transition-state theory on rev-vdW-DF2//r2SCAN+rVV10 (no better than guessing on published processes) run on bare Cu(111) versus methylated amorphous SiO2 (a model of SiOCH), with 2.8 Si-CH3 and 1.4 OH per nm², initial uptake of bis(ethylcyclopentadienyl)ruthenium after the inhibitor diethyl sulfide (100 Pa; a layer with a one-molecule gap in each cell wherever it stays), precursor at 10 Pa (remark: this method missed its lab check on sticking probabilities; first steps on ideal surfaces, not a film's selectivity; one patch of a glass that a learned potential made; the limits are for a further step that takes 1 s or no time; the slab may have a lower form; this approach missed its lab check on selectivity; uptake on Cu(111) is rough; uptake on SiOCH may be too high) finished: lower limit of log10 of the uptake-rate ratio Cu(111)/SiOCH at 150 °C = 12.1, lower limit of log10 of the uptake-rate ratio Cu(111)/SiOCH at 250 °C = 11.2, lower limit of log10 of the uptake-rate ratio Cu(111)/SiOCH at 350 °C = 8.9, log10(uptake rate on Cu(111) / uptake rate on SiOCH) at 150 °C, upper limit = 17.2, log10(uptake rate on Cu(111) / uptake rate on SiOCH) at 250 °C, upper limit = 13.0, log10(uptake rate on Cu(111) / uptake rate on SiOCH) at 350 °C, upper limit = 10.4
HSE run on zinc-blende aluminum monophosphide [F-43m], C substitutional on Al (C_Al) (remark: a lower state may be missing; a further charge may be stable; this method missed its lab check) finished: maximum stable charge state = 1 e
harmonic transition-state theory on r2SCAN+rVV10//rev-vdW-DF2 run on AlBr3* → AlBr2* + Br* on W(110) (remark: the same calculation in rev-vdW-DF2 missed its lab check on barriers; a bond is so stretched that an adsorbate may be little more than its pieces) finished: log10 of the site-normalized backward rate constant in s⁻¹ at unit coverages, 300 °C = 5.1
r²SCAN run on RhAl [Pm-3m], Mo on Al's site at the antiphase boundary on (110), with a shift of 1/2[1-11], after sliding sideways from the ideal structure finished: magnetic moment of the molybdenum atom at a site remote from the fault plane = 1.44 Bohr magnetons
PBEsol at r2SCAN's lattice run on HfZrO4 [Pc], Y on Hf's site next to interstitial H, polar orthorhombic phase, Hf and Zr in alternate (001) planes, charge -2, C1 symmetry, local vibrational mode: the 2nd highest of 3 finished: harm. freq. = 1166 cm-1
ωB97M-V/SMD//B3LYP-D4 run on aqueous cleavage of the Si-C bond of Si(OH)3-CH2SiH3 (a cluster model of SiC or SiCO) by water (helped by ethylenediamine), 3 added explicit waters, c(etchant) = 1 mol/L, along the associative path (remark: this method missed its lab check) finished: Gibbs energy change ΔG for forming the prereaction complex from the separated reactants at 25 °C = 8.1 kJ/mol, first transition-state free energy with respect to infinitely separated reactants (silicon–oxygen bond formation and hydrogen transfer, 25 °C) = 61.6 kJ/mol, ΔG(separated reactants → intermediate adduct) at 25 °C = 47.3 kJ/mol, G(TS2) − ΣG(isolated reactants) for Si–C bond breaking with H transfer at 25 °C = 117.8 kJ/mol, Gibbs free energy change from the separated reactants to the product complex at 25 °C = -74.1 kJ/mol
HISS run on oxygen interstitial close to the amorphous SiO2/amorphous InGaZnO4 interface, 0.4 Å into the amorphous InGaZnO4 from interface 2, bonded to 1 O + 1 Si at charge +1, bonded to 1 Si + 1 Zn at charge -2 (remark: one site in one model; a metastable level in HSE06; the defect moves or rebonds away from this site; not converged with the cell's size; the same calculation in HSE06 missed its lab check) finished: thermodynamic transition level ε(-1/-2) relative to the valence band maximum of amorphous InGaZnO4 = 1.91 eV
ωB97M-V//ωB97X-D3(BJ) run on dissociative ionization of gaseous SbFBr2 into SbFBr + Br⁺ + 2 e⁻ by electron impact (remark: not checked against measurements) finished: thermodynamic threshold energy at 0 K = 14.49 eV
r2SCAN-D4//ωB97X-D3(BJ) run on gaseous VCl3I, name: trichloroiodovanadium (remark: not checked against measurements; the double hybrid and the other functionals disagree) finished: VIE = 8.50 eV
ωB97M-V//ωB97X-D3(BJ) run on the gas-phase dissociation RuCpCl(CO)⁻ → RuCpCl⁻ + CO (remark: not checked against measurements; far from the other functionals; a ground state's spin is unsure) finished: energy change on dissociation at 0 K = 2.23 eV
RPBE//rev-vdW-DF2 run on reaction MoF5(g) + 5/2 chd(g) → Mo(s) + 5/2 C6H6(g) + 5 HF(g), chd: 1,3-cyclohexadiene (remark: this method missed its lab check, putting depositions too far uphill) finished: E_elec(products) − E_elec(reactants) = 0.01 eV, reaction free energy at 200 °C with each gas at 1 bar = -2.46 eV, reaction free energy at 300 °C with each gas at 1 bar = -2.94 eV, reaction free energy at 400 °C with each gas at 1 bar = -3.42 eV
HSE run on monoclinic zirconium(IV) oxide [P21/c], N-F pair (N_O–F_O), energetically preferred configuration in each charge state (remark: the supercell may bias an open shell's anisotropy; unreliable, as a carrier is only weakly bound; not checked against measurements) finished: Fermi level above EV at which the stable charge state changes between 0 and -1, for a hydrostatic volume change of -1.5% = 5.273 eV, Fermi level above EV at which the stable charge state changes between 0 and -1, for a hydrostatic volume change of +1.5% = 5.203 eV, CTL (0/-1) referenced to the valence band edge, -2% in-plane biaxial strain on (001) = 5.380 eV, CTL (0/-1) referenced to the valence band edge, +2% in-plane biaxial strain on (001) = 5.133 eV, (0/-1) charge transition level above the VBM at -1% strain under uniaxial stress along [100] = 5.279 eV, (0/-1) charge transition level above the VBM at +1% strain under uniaxial stress along [100] = 5.180 eV
CCSD(T)//ωB97X-D3(BJ) run on gas-phase electron-impact dissociative ionization e + N2H2 → NH⁺ + NH + 2e, parent molecule: diazene (remark: a ground state's spin is unsure; spin-contaminated) finished: thermodynamic threshold energy at 0 K = 18.66 eV
r²SCAN run on 4H-carborundum [P63mc], interstitial Ag atom (Ag_i), N↑ − N↓ equivalent to 1 μB at q = +2 and 0 μB at q = +1, higher-lying local minimum at q = +1 (remark: such values missed their lab check) finished: 0 K emission peak width (FWHM) for capture of a CBM electron by the +2 charge state = 0.34 eV
optB88-vdW//rev-vdW-DF2 run on Ti(NH3)I3 adsorbed on the N/Ti termination of TiN(100) (remark: the same calculation in rev-vdW-DF2 missed its lab check) finished: formation energy referenced to solid Ti and gas-phase HI, NH3 and H2 = -7.41 eV
transition-state theory on r2SCAN+rVV10 run on OH-terminated amorphous Al2O3 (7.2 OH nm⁻²), reaction CHO2* + H2 → HCOOH + H* at a full inhibitor layer of HCOOH (bound by HCOOH + OH* → CHO2* + H2O; 4.5 per nm²), A = 1.11 nm², P = 10 Pa (remark: this method missed its lab check on layers' densities and losses; one patch of a glass that a learned potential made; the slab has a lower form) finished: log10 k_des (k_des in s⁻¹) for the gaseous product at 250 °C = 7.7, log10 of the reaction probability per surface collision at 250 °C = -20.0
HSE06 (partly with r2SCAN force constants) + T-matrix and Boltzmann transport run on wurtzite zinc monoxide [P63mc], Ca substitutional on Zn (Ca_Zn), neutral, defect concentration 1 × 10²⁰ cm⁻³ (remark: the same calculation in r2SCAN missed its lab check) finished: average inverse phonon lifetime due to defects at 1.5 THz = 2.7 ns⁻¹, average inverse phonon lifetime due to defects at 2 THz = 9.8 ns⁻¹, average inverse phonon lifetime due to defects at 3 THz = 30 ns⁻¹, average inverse phonon lifetime due to defects at 4 THz = 13 ns⁻¹
ωB97M-V/SMD//B3LYP-D4 run on intermediate in the aqueous cleavage of the Si-H bond of Si(SiH3)3-H (a cluster model of silicon) by water (helped by NH3), 3 further explicit waters, etchant at 1 mol/L, associative path; at this point: adduct finished: Wiberg bond index (WBI) for the Si-H bond to the departing group = 0.88, IAO partial charge of the central Si = 0.38 e, leaving H atom charge (IAO) = -0.16 e, Si-O Wiberg bond order (new bond) = 0.38
r2SCAN + a Boltzmann size-effect model run on Cu2As [P4/nmm], (101) surface orientation, [010] transport direction, no grain boundaries, purely diffuse surface scattering (remark: not checked against measurements; its bulk resistivity comes from a calculation that missed its lab check) finished: resistivity of a 5 nm wide square wire at 295 K = 28.4 μΩ-cm, resistivity of a 10 nm wide square wire at 295 K = 20.2 μΩ-cm, resistivity of a 20 nm wide square wire at 295 K = 16.0 μΩ-cm
harmonic transition-state theory on optB88-vdW//rev-vdW-DF2 run on Ru(C6H6)* → Ru* + C6H6* on the Ru(10-11) surface (remark: the same calculation in rev-vdW-DF2 missed its lab check on barriers; an earlier saddle may be higher) finished: log10 of the forward rate coefficient in s⁻¹ at 200 °C = 11.4, log10 of the forward rate coefficient in s⁻¹ at 300 °C = 11.7, log10 of the forward rate coefficient in s⁻¹ at 400 °C = 11.9, log10 of the site-normalized backward rate constant in s⁻¹ at unit coverages, 300 °C = 8.5
r²SCAN run on a Ti vacancy in a stack of monoclinic HfO2(010) between TiN(001) electrodes, 4.2 Å inside the electrode from interface 1, at a site bonded to 6 N, 9.4×10¹³ per cm² (remark: one site in one model) finished: shortest distance across the vacancy, N-N = 2.97 Å
LAK on r2SCAN geometries run on In-Ga-Zn oxide (amorphous, 4:1:1 metal atomic ratio), O atom (bonded to 4 In; 3.42 Å from the defect) at an O vacancy (charge 0; the missing O was bonded to 3 In; nearest metals In at 1.5 Å, In at 1.9 Å, In at 2.9 Å, In at 3.5 Å and In at 3.7 Å) (remark: such values missed their lab check; a learned potential made the glass; the structure isn't a minimum in HSE06) finished: C_Q (e²qQ/h) of ¹⁷O = -1.84 MHz
HSE run on V_N near the SiO2/Si3N4 interface, in a-Si3N4 1.1 Å from interface 2, at a site bound to 3 Si, Fermi energy at the a-Si3N4 valence-band edge, against the isolated N2 molecule (remark: one site in one model; the defect moves or rebonds away from this site; not checked against measurements) finished: E_form(q = +1) = 0.83 eV, E_form(q = 0) = 3.12 eV, E_form(q = -1) = 5.80 eV
rev-vdW-DF2 run on transition state for diffusion of N into the Si-terminated tetragonal WSi2(112) surface, N areal density 1.2 nm⁻², path endpoints: lowest-energy subsurface sites ≤ 2.15 Å and 2.15–4.3 Å deep finished: largest atomic displacement in the host lattice = 0.32 Å, lattice distortion energy of the host = 1.23 eV